Simulation summary

## SnMg4Si [P4/mmm, #123]
DFT (PBE) results
elastic Debye temperature: 387.1 K
observed: Mg2Si0.5Sn0.5 (alloy, Fm-3m): Debye temperature = 262 K (polycrystal, calorimetric, Sb-doped; from T3 term counting one oscillator per formula unit, low-temperature heat capacity)

## boron thiophosphate [I-4, #82]
DFT (PBEsol) results
elastic Debye temperature: 414.1 K